First-principles data

At the r2SCAN level, Mo5 N6 Nb1 [C2/m, monoclinic] (+1.5% uniaxial strain along [001]) shows an atomic volume of 10.2 Å³/atom. According to PBE, CdZn2Te3 [P3m1] (+2% uniaxial strain along [1-100]) has an atomic volume of 31.9 Å³/atom. According to rev-vdW-DF2, Au1 O2 [Fmmm, orthorhombic] has a theoretical bandgap energy of 0.00 eV. According to PBEsol+D3, O4 Si1 Sn1 [P2, monoclinic] (+2% uniaxial strain along [010], other dimensions held) has an average electron effective mass of 0.47 m₀. At the PBEsol level, Al7 Ni1 [I4/mmm, tetragonal] (+2.4% biaxial strain in the (001) plane) shows a DOS near EF (about ±0.2 eV) of 0.325 states/eV per atom and a mean biaxial stress (tension positive) of 4.940 GPa. At the PBEsol level, C1 N3 Nb4 [P-3m1, trigonal] (-2.4% biaxial strain in the (11-20) plane) shows a lattice strain perpendicular to the (11-20) planes of 1.652 %. According to PET-MAD-S 1.6 (machine-learned potential), Ga1 N5 Y4 [R3m, rhombohedral] (remark: without LO-TO splitting) has a top zone-centre optical mode of 684 cm-1. At the PBE level, Mn3 Te4 Zn1 [P-3m1, trigonal] (remark: doubtful) shows a lattice parameter c of 12.01 Å. According to PBEsol, a sheet of SnBiSbTe4 has an EA of 4.36 eV. At the LDA level, Sn3P4 [P63/m] shows a formation energy of 0.29 eV/atom. According to PBE, a two-dimensional structure of Pt3 S5 Se1 (+2.25% biaxial strain in its plane) has an E_strain of 11.96 meV atom⁻¹ and an average in-plane stress σ2D (+ tensile, − compressive) of 2.258 N/m. At the PBEsol level, Sc2GaIn3N6 [Cm] shows an a of 14.02 Å, a b of 3.223 Å, a lattice parameter c of 6.374 Å, a density of 6.980 g/cm³, an average distance from each atom to its closest neighbor of 2.206 Å and an interaxial angle β in the conventional cell of 103.6 degrees.